First-principles data

DFT-PBE gives CrVCoC2 (space group No. 58) a net spin moment of 0.0 μB per atom.